Computed values

| compound | case | theory | remark | out-of-plane IR intensity per cell [km/mol] |
|---|---|---|---|---|
| bare ruthenium (0001) substrate | band of the Mo-O stretch of O bonded to Mo and Ru (one mode per cell) at the reacting site after the step MoO2Cl* → MoO2* + Cl* (earlier: MoO2Cl2 dissociates at its bond to Cl), 1.0 nm² supercell | rev-vdW-DF2 | not checked against measurements; the product may have lower forms | 0.1 |
| bare iridium (111) substrate | band of the C-C stretch of CH bonded to two C and Ir (mixed with the bend of CH bonded to two C and Ir; the highest in wavenumber of 3 such; one mode per cell) at the reacting site after the step RuCp2 → Ru(C5H5)* + C5H5*, 1.0 nm² supercell | rev-vdW-DF2 | not checked against measurements; the product may have lower forms | 0.3 |